First-principles data

Task: estimate the rev-vdW-DF2 result for SiH₂ adsorbed on Ru/Si-terminated CsCl-type RuSi(110) precovered with 15.4 F per nm² (0.97 nm² of surface per periodic cell) (remark: the surface itself rearranges; the layer rearranges into a lower form than its reference; the search may have missed a lower arrangement of the layer; may include a further rebuilding of the surface; the layer is metastable).
Answer: closest Si(ads)–Ru(surf) contact 2.49 Å, shortest bond from adsorbate Si to surface Si 2.93 Å and maximum Si-H bond length within the adsorbate 1.49 Å